{"formula": "the reaction SiH3CH3* → SiH2CH3* + H* on Ni-terminated δ-Ni2Si(100) (axes b < a < c) precovered with 7.6 CH3 per nm²", "case": "1.05 nm² cell", "xc": "rev-vdW-DF2", "remark": "this method missed its lab check on clean surfaces' barriers; the surface itself rearranges; the layer rearranges into a higher form than its reference, and a lower one may exist; the search may have missed a lower arrangement of the layer; getting through the layer probably has a higher barrier", "reverse barrier height, Eb,rev, from products at infinite separation on the surface [eV]": 0.31}
{"formula": "the reaction SiH2Cl2* → SiH2Cl* + Cl* on Si-terminated tetragonal WSi2(112) precovered with 18.5 W per nm²", "case": "1.24 nm² cell", "xc": "RPBE//rev-vdW-DF2", "remark": "an adsorbed state may be short-lived; the layer is metastable; only an estimate, as no saddle converged; further bonds break past the saddle", "reverse barrier height, Eb,rev, from products at infinite separation on the surface [eV]": 1.33}
{"formula": "O₂_ads → 2 O_ads on Ru(0001) (CH₃ precoverage = 5.9 nm⁻²)", "case": "1.02 nm² surface supercell", "xc": "optB88-vdW//rev-vdW-DF2", "remark": "the same calculation in rev-vdW-DF2 missed its lab check on clean surfaces' barriers", "reverse barrier height, Eb,rev, from products at infinite separation on the surface [eV]": 3.40}
{"formula": "the reaction HCOOH* → COOH* + H* on Mo(321) precovered with 7.2 Cl per nm²", "case": "1.11 nm² cell", "xc": "r2SCAN+rVV10//rev-vdW-DF2", "remark": "the same calculation in rev-vdW-DF2 missed its lab check on clean surfaces' barriers; the barrier may be too high, as the path starts above the reactants' lowest state", "reverse barrier height, Eb,rev, from products at infinite separation on the surface [eV]": 1.24, "coverage-induced shift of the transition-state energy from its clean-surface value, both relative to the gas phase [eV]": 1.05}
{"formula": "surface reaction CO(ads) → C(ads) + O(ads) on Co/Si-terminated CoSi(100) with 3.4 CO per nm² coadsorbed", "case": "1.17 nm² surface supercell", "xc": "optB88-vdW//rev-vdW-DF2", "remark": "the same calculation in rev-vdW-DF2 missed its lab check on clean surfaces' barriers; the surface itself rearranges", "reverse barrier height, Eb,rev, from products at infinite separation on the surface [eV]": 1.41}
{"formula": "reaction Si2H6* → 2 SiH3* on Si-terminated tetragonal MoSi2(112) precovered with 3.6 (Cp) per nm²", "case": "1.65 nm² surface supercell", "xc": "RPBE//rev-vdW-DF2", "remark": "the layer rearranges into a higher form than its reference, and a lower one may exist; the barrier may be too high, as the path starts above the reactants' lowest state; the search may have missed a lower arrangement of the layer", "reverse barrier height, Eb,rev, from products at infinite separation on the surface [eV]": 1.93}
{"formula": "reaction H2O* + O* → 2 OH* on Ru/Si-terminated CsCl-type RuSi(110) precovered with 14.4 Si per nm²", "case": "0.97 nm² surface supercell", "xc": "RPBE//rev-vdW-DF2", "remark": "the surface itself rearranges; an adsorbed state may be short-lived", "reverse barrier height, Eb,rev, from products at infinite separation on the surface [eV]": 1.18}
{"formula": "the reaction SiH3CH3* → SiH2CH3* + H* on Si-terminated Mo3Si(110) precovered with 7.4 CH3 per nm²", "case": "1.35 nm² cell", "xc": "RPBE//rev-vdW-DF2", "remark": "the layer rearranges into a lower form than its reference; the layer has a lower arrangement that the search missed; the layer rearranges into a higher form than its reference, and a lower one may exist", "reverse barrier height, Eb,rev, from products at infinite separation on the surface [eV]": 0.79}
{"formula": "surface dissociation step O₂(ad) → 2 O(ad) on rhodium(211) with a pre-existing chlorine coverage of 5.6 atoms per nm²", "case": "1.07 nm² surface supercell", "xc": "RPBE//rev-vdW-DF2", "remark": "the saddle is mainly another motion than the bond's breaking", "reverse barrier height, Eb,rev, from products at infinite separation on the surface [eV]": 1.71, "coverage-induced shift of the transition-state energy from its clean-surface value, both relative to the gas phase [eV]": 1.58}
{"formula": "IrH(PF₃)₄* → IrH(PF₃)₃* + PF₃* on Ir(111) precovered with 5.0 P atoms/nm²", "case": "1.61 nm² surface supercell", "xc": "r2SCAN+rVV10//rev-vdW-DF2", "remark": "the same calculation in rev-vdW-DF2 missed its lab check on clean surfaces' barriers; the surface itself rearranges; the layer rearranges into a higher form than its reference, and a lower one may exist", "reverse barrier height, Eb,rev, from products at infinite separation on the surface [eV]": 2.32}